crystal  symmetry  system  theory  result
cubic indium oxide  -  substitutional nitrogen on the oxygen site, defect charge +2, C1 point symmetry  PBEsol at r²SCAN's lattice  bond length N-O (at the defect) 1.396 Å
monoclinic HfO2  P21/c  Sn on Hf's site next to interstitial N, charge 0, at a 3-fold site of O, C1 symmetry  HSE06 at r²SCAN's lattice  bond length N-O (at the defect) 1.314 Å
alpha-Al2O3  R-3c  N on O's site next to a vacancy of Al, charge +4, C1 symmetry  HSE06 at r²SCAN's lattice  bond length N-O (the shortest at the defect) 1.187 Å
HfZrO4  Pc  N on O's site next to a vacancy of O, polar orthorhombic phase, Hf and Zr in alternate (001) planes, charge +3, at a 3-fold site of O, C1 symmetry  r²SCAN  bond length N-O (at the defect) 1.514 Å; net spin moment 0 μB